InGa2P2As (space group P3m1, no. 156) by HSE06 → theoretical widest gap near the Fermi level 1.633 eV, theoretical gap between filled and empty levels 1.633 eV